Computed values

[r²SCAN + T-matrix and Boltzmann transport] zinc blende boron monophosphide (F4̄3m), Mo in an interstitial position, 1 × 10²⁰ neutral defects per cubic centimeter (remark: this method missed its lab check; rough, as an atom is too loosely held to be harmonic): mode-averaged phonon-defect scattering rate at 1.5 THz with only the interatomic force constants (IFCs) perturbed = 9.1 ns⁻¹, mode-averaged phonon-defect scattering rate at 2 THz with only the interatomic force constants (IFCs) perturbed = 74 ns⁻¹, mode-averaged phonon-defect scattering rate at 3 THz with only the interatomic force constants (IFCs) perturbed = 560 ns⁻¹, mode-averaged phonon-defect scattering rate at 4 THz with only the interatomic force constants (IFCs) perturbed = 240 ns⁻¹, mode-averaged phonon-defect scattering rate at 6 THz with only the interatomic force constants (IFCs) perturbed = 150 ns⁻¹, mode-averaged phonon-defect scattering rate at 8 THz with only the interatomic force constants (IFCs) perturbed = 190 ns⁻¹